Simulation summary

1. Tl5O2 in P-3m1: vdW-DF3-opt2 formation energy from the elements -0.54 eV per atom
2. tetragonal PbS<sub>4</sub>Sr<sub>3</sub> in I4/mmm, #139: DD-RSH-CAM with spin-orbit coupling calculated electronic band gap 1.95 eV
3. orthorhombic NbO<sub>4</sub>Rb<sub>3</sub> in Pmn2<sub>1</sub>, #31: DFT (r2SCAN) largest squared coupling factor of the longitudinal thickness mode 12.3 %, piezoelectric charge coefficient d<sub>33</sub> along the direction of its maximum 45.0 pC/N, e<sub>33</sub>,max 0.46 C m⁻², maximum e<sub>31</sub>,f 0.60 C m⁻², piezoelectric voltage coefficient g<sub>33</sub> along the direction of its maximum 559.7 mV m/N, largest ratio of the squared effective piezoelectric coefficient e<sub>31</sub>,f to the absolute permittivity 6.2 GPa
4. orthorhombic AlSi<sub>2</sub>Y<sub>2</sub> in Immm, #71: DFT (r2SCAN) density 4.26 g/cm^3, decomposition energy (negative if stable) -14 meV atom⁻¹, cohesive energy 5.01 eV per atom, density of states at the Fermi level 0.46 per eV per atom
5. rhombohedral Fe<sub>3</sub>MnRh<sub>4</sub> in R-3m, #166: DFT (r2SCAN) transport spin polarization 74 %, smallest principal plasma frequency 4.29 eV, maximum plasma frequency over all directions 4.82 eV, resistivity–MFP product 18.8 10⁻¹⁶ Ω m², best-axis resistivity scaling figure of merit ρ<sub>0</sub> × λ 17.3 10⁻¹⁶ Ω m², ρ<sub>0λ</sub> along the worst transport axis 19.5 10⁻¹⁶ Ω m²
6. orthorhombic AlPS<sub>4</sub> in P222, #16: r²SCAN+D4 formation energy from the elements -0.67 eV per atom
7. rhombohedral AgNbSSe in R-3m, #166: r²SCAN+rVV10 atomic volume 19.4 A^3/atom
8. Ba2Sb in I4/mmm: r²SCAN+rVV10 atomic volume 42.6 A^3/atom
9. trigonal Al<sub>2</sub>As<sub>2</sub>MgSe<sub>4</sub> in P-3m1, #164: hybrid DFT (HSE06) calculated E<sub>g</sub>^dir 1.17 eV
10. tetragonal CsN3 in I4/mcm: DFT (r2SCAN) optical permittivity ε<sub>opt</sub> 2.54, lowest zone-centre optical mode frequency 46 cm-1, highest zone-centre vibrational frequency including the LO shift 2142 cm-1
11. orthorhombic B<sub>2</sub>MnSc in Pnma, #62, spin-unpolarized: DFT (r2SCAN) bulk modulus B<sub>0</sub> 210 GPa
12. LiBi6Te2 in P-3m1: DFT-PBEsol density 9.10 g/cm^3, density of states at the Fermi level 0.70 per eV per atom
13. PrPd2Hg4Tl3 in I-4m2: r²SCAN+rVV10 atomic volume 23.9 A^3/atom
14. orthorhombic BC<sub>3</sub>Lu<sub>3</sub> in Cmcm, #63: r²SCAN+rVV10, from the Fermi surface directionally averaged Drude plasma energy 2.18 eV
15. AgBiO2 in P21/m: DFT (r2SCAN) formation energy from the elements -0.85 eV per atom
16. Sr3O2(O2) in Cm: DFT (r2SCAN) decomposition energy (negative if stable) 36 meV atom⁻¹
17. rhombohedral Li<sub>2</sub>PdPt in R-3m, #166: phonons alone in r²SCAN, at 300 K mean free path of conduction electrons at 300 K with the r2SCAN meta-GGA 29.3 nm
18. rhombohedral Ba<sub>2</sub>Cd<sub>3</sub>Mg in R-3m, #166: r²SCAN+rVV10 atomic volume 30.3 A^3/atom
19. Cs2K2HgS2 in P3m1: hybrid DFT (HSE06) calculated E<sub>g</sub>^dir 2.09 eV
20. trigonal O<sub>5</sub>Sb<sub>4</sub> in P3m1, #156: r²SCAN with independent particles and HSE06's gap, at 589 nm birefringence Δn at 589 nm for a photon energy below the direct gap 0.003, n at 589 nm (for ħω < direct E<sub>g</sub>) 2.29
21. Zr2CBi2 in R-3m: r²SCAN+rVV10, for the best-conducting or the mean polarisation ħω_p of the lowest plasmon (most conductive polarisation or polarisation average) 16.11 eV
22. orthorhombic CaCdLi in Imm2, #44, wavelength: 633, thickness: 10: PBEsol, from the optical spectrum plasma frequency of the Drude term 4.55 eV
23. tetragonal Al<sub>2</sub>BLaRu<sub>2</sub> in P4/mmm, #123: linear response in r²SCAN λ<sub>ep</sub> (r2SCAN) 0.23
24. CuAl2-type FeGe<sub>2</sub>: DFT (r2SCAN) density 7.78 g/cm^3, decomposition energy (negative if stable) 130 meV atom⁻¹, cohesive energy 4.05 eV per atom, density of states at the Fermi level 0.15 per eV per atom [measured: density = 7.7 g/cm³ (tetragonal)]